Relaxed structures from a DFT study of Mo(CH2CHCH2)Cp(CO)2 adsorbed on Mo(110) precovered with 4.6 O per nm²

They can include metastable forms and reference structures, such as a clean host or a free molecule. Learned potentials proposed many of the starting structures, and made any amorphous part.

A slab (C10H10Mo101O10), relaxed in rev-vdW-DF2 with the first 50 atoms held:
131
Lattice="13.6343 0 0 -4.5448 12.8545 0 0 0 25" pbc="T T F"
Mo 0 0 6
Mo 2.727 0 6
Mo 5.454 0 6
Mo 8.181 0 6
Mo 10.907 0 6
Mo -0.909 2.571 6
Mo 1.818 2.571 6
Mo 4.545 2.571 6
Mo 7.272 2.571 6
Mo 9.998 2.571 6
Mo -1.818 5.142 6
Mo 0.909 5.142 6
Mo 3.636 5.142 6
Mo 6.363 5.142 6
Mo 9.089 5.142 6
Mo -2.727 7.713 6
Mo 0 7.713 6
Mo 2.727 7.713 6
Mo 5.454 7.713 6
Mo 8.181 7.713 6
Mo -3.636 10.284 6
Mo -0.909 10.284 6
Mo 1.818 10.284 6
Mo 4.545 10.284 6
Mo 7.272 10.284 6
Mo 0.909 1.286 8.226
Mo 3.636 1.286 8.226
Mo 6.363 1.286 8.226
Mo 9.089 1.286 8.226
Mo 11.816 1.286 8.226
Mo 0 3.856 8.226
Mo 2.727 3.856 8.226
Mo 5.454 3.856 8.226
Mo 8.181 3.856 8.226
Mo 10.907 3.856 8.226
Mo -0.909 6.427 8.226
Mo 1.818 6.427 8.226
Mo 4.545 6.427 8.226
Mo 7.272 6.427 8.226
Mo 9.999 6.427 8.226
Mo -1.818 8.998 8.226
Mo 0.909 8.998 8.226
Mo 3.636 8.998 8.226
Mo 6.363 8.998 8.226
Mo 9.089 8.998 8.226
Mo -2.727 11.569 8.226
Mo 0 11.569 8.226
Mo 2.727 11.569 8.226
Mo 5.454 11.569 8.226
Mo 8.181 11.569 8.226
Mo 7.262 2.549 10.426
Mo 9.953 2.542 10.43
Mo 1.779 2.605 10.448
Mo 6.338 5.095 10.449
Mo -2.705 7.75 10.402
Mo 0.026 7.726 10.437
Mo -3.638 10.319 10.437
Mo -0.915 10.301 10.417
Mo 3.605 12.831 10.433
Mo 0.005 0.015 10.491
Mo 2.717 0.011 10.485
Mo 5.437 -0.001 10.474
Mo 4.515 2.569 10.462
Mo 12.705 2.586 10.487
Mo 0.903 5.147 10.462
Mo 3.618 5.14 10.477
Mo 9.08 5.128 10.451
Mo -1.798 5.156 10.466
Mo 2.761 7.704 10.5
Mo 5.478 7.707 10.496
Mo 8.182 7.731 10.454
Mo 1.83 10.279 10.451
Mo 4.599 10.253 10.457
Mo 7.292 10.28 10.482
Mo 6.366 12.836 10.451
Mo -1.788 9.011 12.537
Mo 3.474 1.32 12.629
Mo 6.328 1.287 12.64
Mo 9.149 1.259 12.608
Mo 11.738 1.414 12.637
Mo 5.447 3.788 12.574
Mo 10.768 3.884 12.582
Mo 7.297 6.32 12.585
Mo -0.946 6.454 12.643
Mo 1.77 6.501 12.634
Mo 10.055 6.52 12.589
Mo 0.848 9.044 12.583
Mo 9.197 8.989 12.629
Mo 2.818 11.54 12.579
Mo 5.443 11.613 12.576
Mo 0.861 1.362 12.679
Mo 2.682 3.904 12.675
Mo 3.639 9.016 12.691
Mo -2.671 11.562 12.676
Mo 0.084 11.555 12.678
Mo 8.115 3.737 12.826
Mo 0.034 3.938 12.788
Mo 4.746 6.438 12.806
Mo 8.22 11.579 12.755
Mo 6.439 9.014 12.856
O 4.082 4.825 13.826
O 2.149 8.095 13.816
O -1.253 12.55 13.823
O 1.532 12.483 13.822
O -4.026 12.552 13.842
O -0.531 2.283 13.876
O 4.938 8.085 13.941
O 6.746 10.777 13.879
C 8.471 7.257 14.037
C 11.191 5.297 14.084
O -1.113 5.275 14.411
O 8.12 8.525 14.4
C 6.612 3.093 14.519
C 8.982 2.339 14.628
H 6.406 2.022 14.79
H 8.574 1.314 14.855
Mo 9.304 5.571 14.949
C 8.023 3.418 14.989
H 5.86 3.709 15.038
H 9.968 2.467 15.095
H 8.036 3.74 16.034
H 10.626 8.027 16.1
C 10.15 7.128 16.483
H -1.786 5.673 16.621
C 10.79 5.883 16.748
H 8.007 7.757 16.675
C 8.76 6.982 16.783
C 9.801 4.963 17.192
C 8.545 5.656 17.223
H 9.979 3.929 17.479
H 7.585 5.244 17.526
